{"formula": "ZrPd6Ga", "sg": "P4/mmm", "case": "neutral Pd vacancy (next to 8 Pd and 4 Zr), 32-atom cell", "xc": "DFT-r2SCAN", "N(E) within ~0.4 eV of E_F [states/eV per atom]": 0.368}
{"formula": "BaCaIr2N2", "sg": "P-4m2", "case": "neutral N interstitial, 24-atom cell, from the pure elements", "xc": "DFT-HSE06", "remark": "doubtful: it includes the strain energy of another functional's geometry", "defect formation enthalpy ΔH_f [eV]": 1.8}
{"formula": "YOs2Si2", "sg": "I4/mmm", "case": "(100) surface, 8.2 Å film", "xc": "DFT (LDA)", "work function [eV]": 4.8}
{"formula": "AgCuGa4", "sg": "P4/mmm", "xc": "DFT-PBEsol", "remark": "without LO-TO splitting", "highest Γ-point phonon frequency [cm⁻¹]": 220}
{"formula": "Al6 As5 Ga2 Sb3", "sg": "Cm", "case": "neutral antimony antisite on the arsenic site (Sb_As) (site 3 of 5), 48-atom cell, from the pure elements", "xc": "DFT-PBEsol", "remark": "doubtful: it relaxed to a cell whose proportions differ from the given one's by over 8%", "defect formation enthalpy ΔH_f [eV]": 0.6}
{"formula": "Cd4 Hg1 O5(100)", "sg": "C2/m", "case": "4.8 Å film", "xc": "DFT-HSE06", "conduction band minimum below the vacuum level [eV]": 4.1}
{"formula": "B2 Cr1 Mg2 Mn1 Y4", "sg": "I4/mmm", "xc": "DFT-r2SCAN", "remark": "doubtful: the cell and its end members may not have kept one structure", "mixing enthalpy with respect to P4/mmm MgY2CrB and P4/mmm MgY2MnB [meV atom⁻¹]": -10.83}
{"formula": "Hf3 S5 Se3 Ti1", "sg": "Cm", "case": "freestanding sheet, 1 layer", "xc": "mBEEF", "conduction band minimum below the vacuum level [eV]": 5.6}
{"formula": "Be3 S2 Te2 Zn1", "sg": "Cmm2", "xc": "DFT-r2SCAN", "heat of formation [eV atom⁻¹]": -0.7}
{"formula": "As2 Hf4 P1 Sb1(11-20)", "sg": "P-6m2", "case": "3.8 Å film", "xc": "DFT-r2SCAN", "work function [eV]": 4.6}
{"formula": "Ge1 Pt2 Si2(010)", "sg": "P21/m", "case": "7.2 Å film", "xc": "DFT-HSE06", "work function [eV]": 4.7}
{"formula": "Cu2 Ge1 Hg1 S2 Te2(110)", "sg": "Fmm2", "case": "5.8 Å film", "xc": "DFT-HSE06", "conduction band minimum below the vacuum level [eV]": 5.0}
{"formula": "Cd5Se2Te3", "sg": "Imm2", "xc": "vdW-DF2", "remark": "doubtful: it includes the strain energy of another functional's geometry", "heat of formation [eV atom⁻¹]": -0.5}
{"formula": "Ag1 Bi1 F4", "sg": "I41md", "xc": "HISS+SOC", "calculated smallest direct gap [eV]": 4.672, "directionally averaged hole effective mass (harmonic mean) [m_0]": 1.722}
{"formula": "La5GeSe4", "sg": "I4/m", "case": "neutral H interstitial, 30-atom cell", "xc": "DFT-HSE06", "N(E) within ~0.4 eV of E_F [states/eV per atom]": 0.366}
{"formula": "La4 Pd1 Rh1(101)", "sg": "P4/mcc", "case": "9.5 Å film", "xc": "HSEsol", "N(E) within ~0.2 eV of E_F [states/eV per atom]": 0.809}
{"formula": "Heusler NbCo2Al", "case": "neutral niobium antisite on the cobalt site (Nb_Co), 32-atom cell", "xc": "DFT-HSE06", "remark": "doubtful", "spin polarisation near the Fermi level [%]": 37.09}
{"formula": "Cl5 Cs2 Tl1(100)", "sg": "I4mm", "case": "19.3 Å film", "xc": "SOGGA", "ionization energy [eV]": 7.1}
{"formula": "Al1 Co1 Rh2", "case": "slab model of the (11-20) surface, about 8 Å thick, with Pt for the outermost Al", "xc": "HSE12", "net spin moment [Bohr magnetons per atom]": 0.9}
{"formula": "Lu3 Mg1 Rh3 Zn2", "sg": "Amm2", "xc": "DFT-PBEsol", "N(E) within ~0.4 eV of E_F [states/eV per atom]": 0.503}
{"formula": "Ag2TeI6", "sg": "P-31m", "case": "sheet, 1 layer", "xc": "GW (G₀W₀@r2SCAN)", "calculated smallest direct gap [eV]": 3.442}
{"formula": "Lu2 O5 Zr1(001)", "sg": "Cmcm", "case": "5.4 Å film", "xc": "DFT-PBEsol", "ionization energy [eV]": 4.4}
{"formula": "C1 Hf2 N5 Zr4", "sg": "Pmmm", "case": "sulfur incorporated on the nitrogen sublattice (S_N) (site 1 of 3), 1 in 20", "xc": "DFT-HSE06", "substitutional energy [eV]": 2.4}
{"formula": "reidite (ZrSiO4)", "sg": "I41/a", "case": "Au substituting for Zr, 25% Au", "xc": "LAK", "net spin magnetisation per cell [Bohr magnetons]": 1, "max. atomic spin moment m_s [Bohr magnetons]": 0.436}